Simulation summary

Compound & Symmetry & System & Theory & Remark & Upper cutoff frequency for 50% of the cumulative phonon thermal conductivity [THz] & Phonon mean free path ℓ at which the normalised accumulated κ is 50% [nm] \\
\hline
4H-SiC & P63mc & Ca on Si's site, 4H polytype, quasi-cubic (k) Si site, charge +1, 3 unpaired electrons, no free-carrier scattering, 1e20 defects/cm³, 300 K, relaxation-time approximation & HSE06 (partly with r2SCAN force constants) + T-matrix and Boltzmann transport & the same calculation in r2SCAN missed its lab check on dopants that give free carriers; the defect's scattering is probably a little low; leaves out scattering by the defect's spin or reorientation; from a small supercell, whose images affect the defect strongly & 2.6 & 1100 \\